PET-OMat-S (machine-learned potential) run on copper zinc tin sulphide (Cu2ZnSnS4) [I-42m], +2.25% strain along the [100] axis, no transverse cell relaxation finished: E_strain = 2.919 meV/atom, uniaxial tensile stress (negative in compression) = 2.011 GPa
DFT (PBEsol) run on AgInSeTe [R-3m] finished: lowest zone-center optical phonon frequency (negative if imaginary) = 22.29 cm^-1
HSE06 hybrid DFT run on CdMgSr10 [I4/mmm], with the lattice vectors of Ca10MgCd finished: density of states within about 0.4 eV of the Fermi energy = 0.818 states/eV per atom
PET-OMAD-S (machine-learned potential) run on CsI2 [C2/m], (100) in-plane biaxial strain of -1% finished: E_strain = 0.466 meV/atom, mean in-plane stress σ∥ (positive = tensile) = -0.151 GPa
mBEEF run on CsCuK4O2Se [P4/mmm], uniaxial strain ∥ [001]: +0.75% finished: E_strain = 0.453 meV/atom, uniaxial tensile stress (negative in compression) = 0.391 GPa
PBEsol+D3 run on F4KTl3 [Pm] finished: hole effective mass (harmonic mean over directions) = 0.786 m_0
TM run on CSnSr [P4/nmm] finished: atomic volume = 22.5 Å^3/atom
r2SCAN meta-GGA run on RbScTe2 [P63/mmc] finished: lowest zone-center optical phonon frequency (negative if imaginary) = 30.86 cm^-1, average lattice thermal conductivity at 300 K = 2.490 W/(m·K), phonon thermal conductivity perpendicular to the c-axis at 300 K = 2.838 W/(m·K), lattice thermal conductivity in the c direction at 300 K = 1.794 W/(m·K), direction-averaged lattice contribution to the thermal conductivity at 300 K with every element isotopically pure = 2.521 W/(m·K)
PET-OMat-S (machine-learned potential) run on alpha-ThSi2-type lanthanum disilicide (remark: without LO-TO splitting) finished: top zone-centre optical mode = 393 cm^-1
r2SCAN meta-GGA run on In5N3Sb2 [R-3m] finished: formation energy = 0.18 eV per atom
DFT (PBEsol) run on Cl6InNa2Rh [R3] (remark: without LO-TO splitting) finished: top zone-centre optical mode = 244 cm^-1
HISS run on Mo3S4SeTe [Cm], pressure: 2 GPa finished: calculated bandgap energy = 1.28 eV
DFT-LDA run on Ga5Sn [Cmmm] (remark: doubtful: it includes the strain energy of another functional's geometry) finished: formation energy = 0.04 eV per atom
rVV10 run on antimony(III) oxide fluoride (SbOF) [P21] finished: lowest zone-center optical phonon frequency (negative if imaginary) = 91.31 cm^-1
DFT (PBEsol) run on TaAgCo4 [F-43m] (remark: without LO-TO splitting) finished: top zone-centre optical mode = 391 cm^-1
PET-MAD-S 1.6 (machine-learned potential) run on Lu2STe [R3m], with the lattice vectors of Sc2TeS finished: lowest zone-center optical phonon frequency (negative if imaginary) = 118.8 cm^-1
mBEEF run on Al2CS [P-4m2] finished: formation energy = -0.70 eV per atom
DFT (PBEsol) run on Ga2TaTi4V [I4/mmm] finished: bulk modulus B0 = 140 GPa
optB86b-vdW run on InSn [P63/mmc] finished: formation energy = 0.08 eV per atom
MACE-MPA-0 (machine-learned potential) run on As2BrO4Sm [P4/mmm] (remark: without LO-TO splitting) finished: top zone-centre optical mode = 481 cm^-1
r2SCAN meta-GGA run on Ca2N2Rh [I4/mmm] finished: atomic volume = 15.8 Å^3/atom
rSCAN run on BaPt3Cu2 [P6/mmm] (remark: doubtful: it includes the strain energy of another functional's geometry) finished: formation energy = -0.52 eV per atom
HSE06 hybrid DFT run on MgNi2Ti [Fm-3m] finished: formation energy = -0.25 eV per atom
PET-MAD-S 1.6 (machine-learned potential) run on AuInLaSr [F-43m] finished: atomic volume = 28.9 Å^3/atom
HISS+SOC run on AsLiSr [P-6m2] finished: calculated bandgap energy = 1.36 eV
DFT-LDA run on CdPbSe2 [R3m] finished: lowest zone-center optical phonon frequency (negative if imaginary) = 31.51 cm^-1
DFT (PBEsol) run on Sn3Cu2In [P-6m2] finished: ρ0λ along c = 9.525 10⁻¹⁶ Ω m²
r²SCAN+SOC run on Ge5Si3Zr4 [Cm] finished: formation energy = -0.63 eV per atom
DFT (PBEsol) run on Al3As4Ca4GaO4 [P1] finished: bulk modulus B0 = 66 GPa
PET-OMat-S (machine-learned potential) run on Ca2CoFe3Si4 [C222] finished: bulk modulus B0 = 100 GPa
r²SCAN+rVV10 run on Sr2GaNbO6 [I4/m] (remark: doubtful: it includes the strain energy of another functional's geometry) finished: formation energy = -3.09 eV per atom
PET-MAD-S 1.6 (machine-learned potential) run on PtTi4 [R-3m] finished: shear modulus (VRH average) = 49.40 GPa, VRH Young's modulus = 130.8 GPa, C11 = 199.6 GPa, C12 = 94.23 GPa, C13 = 71.31 GPa, C33 = 237.6 GPa